DFT results

Q: What does r²SCAN+rVV10 give for the reaction PH3(g) + Cl* → PH2* + HCl(g) (exchange with a surface group; the molecule's H atom bonds to the surface group's Cl atom, and the rest of the molecule stays on the surface) at a surface In atom at the trench's edge on otherwise pristine InAs(001)-(2×4)β2 (neighbouring As capped by H, 2.96 nm² simulation cell) (remark: the saddle may be that of another motion)?
A: The d(H–Cl) at the TS (bond formed) is 1.32 Å, the transition-state interatomic distance of the P–H bond broken in the reaction is 2.98 Å, the transition-state interatomic distance of the In–Cl bond broken in the reaction is 2.94 Å and the lower-bound estimate of the transition structure's imaginary frequency is 105 1/cm.

Task: estimate the r²SCAN+rVV10 result for the reaction N-SiH2Cl* + H → N-SiH2* + HCl (ligand's removal by a hydrogen atom; following N-H* + SiH2Cl2 → N-SiH2Cl* + HCl; the grafted Si is bonded to one NH of the surface) on β-Si3N4(0001) surface with 6.0 NH2/nm² and 6.0 NH/nm² (1.50 nm² supercell).
Answer: d(H–Cl) at the TS (bond formed) 1.47 Å, transition-state interatomic distance of the Si–Cl bond broken in the reaction 2.50 Å and lower-bound estimate of the transition structure's imaginary frequency 247 1/cm